First-principles data

sapphire (Al$_2$O$_3$), (Ge$_{Al}$–C$_{O}$) defect complex, charge +1, spin 1, about C1 symmetry, nucleus: Al with 5 O at 1.79 to 1.99 Å and 1 C at 2.19 Å, 2.19 Å from the atom with the most spin by r2SCAN on HSE06 geometries → spin density integrated over the atom's Voronoi cell 0.060 electrons
the gas-phase dissociative electron attachment e⁻ + W(CO)5(py) → W(CO)4(py)⁻ + CO, py: pyridine by PBE0-D3(BJ)//ωB97X-D3(BJ) (remark: not checked against measurements) → thermochemical threshold E$_{th}$(0 K) 0.21 eV
HfO$_2$(-111) (monoclinic, clean surface), recoil ejection of O from the surface, 1.31 nm² cell at 0 K, topmost O with 2 O-Hf bonds to the surface, kick at 50° from the outward normal and a random open azimuth by r2SCAN molecular dynamics (remark: not checked against measurements) → estimated outward kinetic energy E$_k$ retained by the oxygen atom after ejection by a recoil of 16.11 eV 0.01 eV, estimated outward kinetic energy E$_k$ retained by the oxygen atom after ejection by a recoil of 17 eV 0.35 eV, estimated outward kinetic energy E$_k$ retained by the oxygen atom after ejection by a recoil of 18.68 eV 0.94 eV, estimated outward kinetic energy E$_k$ retained by the oxygen atom after ejection by a recoil of 21.92 eV 2.38 eV
4H-SiC, substitutional vanadium on the silicon site paired with substitutional phosphorus on the silicon site, 4H polytype, charge +1, spin 1/2, on the quasi-cubic site of Si and the quasi-cubic site of Si, about C1 symmetry, nucleus: Si with 4 C at 1.87 to 1.89 Å, 3.15 Å from the atom with the most spin by hybrid DFT (HSE06) (remark: the isotropic part lacks core polarization) → eigenvalue of A(²⁹Si) closest to zero -25.9 MHz, intermediate-magnitude principal value of the ²⁹Si hyperfine tensor -26.2 MHz, largest-magnitude principal component of A(²⁹Si) -31.7 MHz
elementary step SiH$_3$N(CH$_3$)$_2$* → SiH$_2$N(CH$_3$)$_2$* + H* at the Si/Ti-terminated (0001) surface of Ti$_5$Si$_3$ by optB88-vdW//rev-vdW-DF2 (remark: the same calculation in rev-vdW-DF2 missed its lab check; the program warned about an electronic state; it probably has a faster way to split) → E$_{TS}$ − E$_{IS}$, with the adsorbed reactant as initial state 0.38 eV, transition-state energy referenced to the vapour-phase reactant -2.59 eV
amorphous gallium zinc oxide with an atomic Ga:Zn ratio of 5:1, O atom (bonded to 1 Ga and 3 Zn at 1.84 to 2.16 Å), melt-quench model no. 6, without defects by HSE06 on r2SCAN geometries (remark: such values missed their lab check; a learned potential made the glass) → C_Q (e²qQ/h) of ¹⁷O -2.75 MHz
amorphous Si3N4 with 4.3 NH2 and 4.3 NH per nm², band of the rock of NH2 bonded to Si (mixed with the wag of NH2 bonded to Hf and Si; the higher in wavenumber of 2 such; one mode per cell) at the reacting site after the step N-H* + HfCl4 → N-HfCl3* + HCl, 1.2 nm² cell by rev-vdW-DF2 (remark: such values missed their lab check in r2SCAN+rVV10; one small patch, and a learned potential made the glass; the product may have lower forms) → harmonic frequency 865 cm^-1
amorphous gallium zinc oxide with an atomic Ga:Zn ratio of 2:1, O atom (bonded to 2 Ga and 1 Zn; 3.28 Å from the defect) at an O vacancy holding two H (charge +2; as one H on metal and a hydroxyl; the missing O was bonded to 2 Ga and 1 Zn; nearest metals Ga at 1.8 Å, Ga at 1.9 Å, Zn at 3.2 Å, Ga at 3.4 Å and Ga at 3.5 Å) by DFT (r2SCAN) (remark: not checked against measurements; a learned potential made the glass; without the cell's charged background, about 0.2 eV higher per unit of positive charge; with the core hole its sign may differ) → ΔE$_B$(O 1s, initial state) with respect to the pristine-film O average 0.06 eV, O 1s BE shift (initial state only, same atom, defective minus pristine) -0.02 eV
the product complex of the gas-phase ligand exchange WH2F4 + BH3 → WH3F3 + BH2F, singlet by ωB97M-V//ωB97X-D3(BJ) (remark: not checked against measurements) → enthalpy relative to the separated reactants at 298 K -149.1 kJ/mol
SiH$_3$N(CH$_3$)$_2$ + SiHCl → CH$_3$N(CH$_3$)SiH$_2$SiH$_2$Cl (insertion, gas phase) by ωB97X-D3(BJ) → Si–H bond distance (reacting bond, first reactant) 1.49 Å, BO_Mayer(Si–H) of the reacting bond in reactant 1 0.95, first reactant's Hirshfeld charge on silicon 0.34 e
MgO (space group Fm-3m), Li on Mg's site next to Li on Mg's site, in its lowest form at each charge by hybrid DFT (HSE06) (remark: the pair may not be bound; the supercell may bias an open shell's anisotropy; not checked against measurements) → CTL (-1/-2) referenced to the valence band edge, cell volume changed hydrostatically by -1.5% 1.042 eV, CTL (-1/-2) referenced to the valence band edge, cell volume changed hydrostatically by +1.5% 0.995 eV, defect level (-1/-2) above E$_v$ with -2% biaxial strain in the (001) plane, in the energetically preferred orientation 0.994 eV, defect level (-1/-2) above E$_v$ with +2% biaxial strain in the (001) plane, in the energetically preferred orientation 0.939 eV, Fermi level above E$_V$ at which the stable charge state changes between -1 and -2, for the lowest-energy defect orientation at -1% strain under uniaxial stress along [110] 1.026 eV, Fermi level above E$_V$ at which the stable charge state changes between -1 and -2, for the lowest-energy defect orientation at +1% strain under uniaxial stress along [110] 0.990 eV
Si(100)-(2×1), with one OH and one H on each dimer, and every OH on the same side of the row, surface O atom (bonded to H, and to Si of the adsorbate; donating an H bond to O; 0.6 Å above the adsorbate-free surface's top heavy atom) beside reacted SiCl2 (turned into Cl2HOSi (with OH from the slab, on Si)), coverage 0.85 per nm² by r2SCAN on r2SCAN+rVV10 geometries (remark: the surface is metastable, as it has a lower form; other products may be lower) → ground-state QTAIM charge of O -1.50 e, Bader charge of O with the core hole (hole charge included) -0.93 e